When NiAl (110)/Mg-terminated cubic perovskite-structured KMgF3 (001) is calculated with r²SCAN+rVV10 (remark: this method failed a lab check: a work of adhesion's change between two substrates), the ideal work of separation (W_sep) is 0.530 J/m², the Wad (capped at 2γ_metal) is 0.532 J/m² and the wetting angle is 137 °.

We ran r²SCAN+rVV10 on a film of rhombohedral Bi4Se3 (0001) on monoclinic Mg3P2O8 (011) (remark: this method failed a lab check: work of separation) and found that its separation work is 0.214 J/m².

When Fm-3m TbN(100) on F-43m AlP(100) is calculated with r²SCAN+rVV10, the separation work is 1.65 J/m², the shortest interatomic distance across the interface is 1.87 Å and the interfacial dipole shift is -2.26 eV.

We ran r²SCAN+rVV10 on Rh (111)/TiO2 (100) (rutile type) (remark: this method failed a lab check: a work of adhesion's change between two substrates) and found that its ideal work of separation (W_sep) is 0.910 J/m², its Wad (capped at 2γ_metal) is 0.908 J/m² and its wetting angle is 131 °.

We ran r²SCAN+rVV10 on Ir(001) on MoO3(100) (molybdite structure) (remark: this method failed a lab check: a work of adhesion's change between two substrates) and found that its ideal work of separation (W_sep) is 0.990 J/m², its Wad (capped at 2γ_metal) is 0.991 J/m² and its wetting angle is 136 °.

When a film of cubic Au (100) on tetragonal LaOCl (001) is calculated with r²SCAN+rVV10 (remark: this method failed a lab check: work of separation), the separation work is 0.445 J/m².

When a film of orthorhombic LaGaO3 (001) on cubic Si (110) is calculated with r²SCAN+rVV10, the separation work is 1.92 J/m², the shortest interatomic distance across the interface is 1.75 Å and the interfacial dipole shift is -2.11 eV.

When a film of rhombohedral BaNiF6 (11-20) on hexagonal InN (0001)A is calculated with r²SCAN+rVV10, the separation work is 1.59 J/m² and the shortest interatomic distance across the interface is 1.48 Å.

When a film of orthorhombic Cr3C2 (001) on cubic ZrMo2 (100) is calculated with r²SCAN+rVV10, the separation work is 5.30 J/m², the shortest interatomic distance across the interface is 2.40 Å and the contact potential difference Φ(Cr3C2) − Φ(ZrMo2) is 1.41 eV.

When a film of orthorhombic ZrSi (001) on hexagonal WC (11-20) is calculated with r²SCAN+rVV10, the separation work is 4.34 J/m², the shortest interatomic distance across the interface is 2.18 Å and the contact potential difference Φ(ZrSi) − Φ(WC) is -1.15 eV.

We ran r²SCAN+rVV10 on I41/amd Sn(101) on I41/amd MoB(001), fit 2 and found that its separation work is 2.14 J/m², its shortest interatomic distance across the interface is 2.47 Å and its contact potential difference Φ(Sn) − Φ(MoB) is -0.233 eV.

We ran r²SCAN+rVV10 on a film of orthorhombic K2S3 (010) on cubic MnSe (100) and found that its separation work is 0.542 J/m², its shortest interatomic distance across the interface is 2.66 Å and its interfacial dipole shift is -2.60 eV.

When Pm-3n V3Sn(100) on P63mc CdS(11-20) is calculated with r²SCAN+rVV10 (remark: this method failed a lab check: work of separation), the separation work is 2.15 J/m².

When a film of cubic BaF2 (111) on trigonal Ge2Sb2Te5 (0001) is calculated with r²SCAN+rVV10, the separation work is 0.298 J/m², the shortest interatomic distance across the interface is 3.48 Å and the interfacial dipole shift is -0.214 eV.

When a two-layer IrTe2 slab is calculated with r²SCAN+rVV10 (remark: this method failed a lab check: work of separation), the interfacial work of separation is 0.817 J/m².

We ran r²SCAN+rVV10 on Cmcm BaPd(010) on Fm-3m Au(111), fit 3 and found that its separation work is 1.56 J/m², its shortest interatomic distance across the interface is 2.85 Å and its contact potential difference Φ(BaPd) − Φ(Au) is -3.18 eV.

We ran r²SCAN+rVV10 on a film of rhombohedral RbHoS2 (10-14) on hexagonal CdS (11-20), lattice match 4 and found that its separation work is 0.470 J/m², its shortest interatomic distance across the interface is 2.56 Å and its interfacial dipole shift is -0.940 eV.

When P63/mmc Mg(10-10) on P-1 Fe3Al2Si3(001) is calculated with r²SCAN+rVV10 (remark: this method failed a lab check: work of separation), the separation work is 2.27 J/m².

When P-3m1 Er2O2Se(0001) on P63/mmc WSe2(0001), fit 2 is calculated with r²SCAN+rVV10, the separation work is 0.365 J/m², the shortest interatomic distance across the interface is 3.11 Å and the interfacial dipole shift is 0.108 eV.

We ran r²SCAN+rVV10 on a film of tetragonal CuGaTe2 (110) on orthorhombic AgCuS (110), lattice match 2 and found that its separation work is 0.333 J/m², its shortest interatomic distance across the interface is 2.38 Å and its interfacial dipole shift is -0.232 eV.

We ran r²SCAN+rVV10 on a film of orthorhombic Ca3GeO (121) on cubic GaAs (110) and found that its separation work is 1.12 J/m², its shortest interatomic distance across the interface is 2.51 Å and its interfacial dipole shift is -1.98 eV.

When a film of orthorhombic ZrSi2 (010) on cubic Fe4N (100) is calculated with r²SCAN+rVV10, the separation work is 5.56 J/m², the shortest interatomic distance across the interface is 2.36 Å and the contact potential difference Φ(ZrSi2) − Φ(Fe4N) is 1.25 eV.

When Re (0001)/zircon-structured HfSiO4 (101) is calculated with r²SCAN+rVV10 (remark: this method failed a lab check: a work of adhesion's change between two substrates), the ideal work of separation (W_sep) is 1.29 J/m², the Wad (capped at 2γ_metal) is 1.29 J/m² and the wetting angle is 127 °.

When a film of cubic ZnGa2O4 (110) on rhombohedral LiCoO2 (10-14) is calculated with r²SCAN+rVV10, the separation work is 1.25 J/m², the shortest interatomic distance across the interface is 1.91 Å and the interfacial dipole shift is 0.916 eV.